Computed values

BP in P63mc / HSE06 / calculated bandgap 2.1 eV [experiment: BP (adamantine, F-43m): band gap 2.0 eV (300 K)]
Ni5Al4Sn2 in P-3m1, No. 164 / r2SCAN / mass density 6.99 g/cm^3 / cohesive energy per atom 4.45 eV per atom / density of states at the Fermi level 0.316 per eV per atom
FeZr6Br12 in R-3, No. 148, (4-3-11) face / r2SCAN+rVV10 / surface formation energy 0.3 J/m2
Ca7La16BeSn8O48 in P1, No. 1 / r2SCAN / mass density 6.14 g/cm^3 / energy relative to the most stable decomposition products 48 meV atom⁻¹ / cohesive energy per atom 6.11 eV per atom